PBEsol ΔSCF on r2SCAN+rVV10 geometries run on HfO2(-111) (monoclinic, fluorinated, F coverage 18.3 nm⁻²), surface Hf atom (bonded to 5 F and O, and to O of the adsorbate; 0.8 Å below the adsorbate-free surface's top heavy atom) beside intact adsorbed acetylacetone (enol), surface concentration Γ = 0.76 nm⁻² (remark: its lab check passed, but had no case like this; the surface is metastable, as it has a lower form; its calibration, in a metal, may not carry over; a bond of the surface opens; less sure for a transition metal in a compound) finished: binding energy Eb of the hafnium 4f7/2 level with respect to the vacuum level of the surface without adsorbates (calibrated to one measured line) = 25.05 eV
r2SCAN ΔSCF on r2SCAN+rVV10 geometries run on hydroxylated α-cristobalite SiO2(101) (single silanols, 4.9 OH/nm²), Hf atom (in C9H23HfN3; bonded to 3 N, and to 2 O of the surface) of the adsorbed product of the step O-Hf(NEtMe)3* + H → O-Hf(NEtMe)2(NMeCHMe)* + H2 (earlier: Hf(NEtMe)4 binds at O-H and loses NEtMe as HNEtMe), surface concentration Γ = 0.61 nm⁻² (remark: its lab check passed, but had no case like this; its calibration, in a metal, may not carry over; the product may have lower forms; less sure for a transition metal in a compound) finished: binding energy Eb of the hafnium 4f7/2 level with respect to the vacuum level of the surface without adsorbates (calibrated to one measured line) = 20.62 eV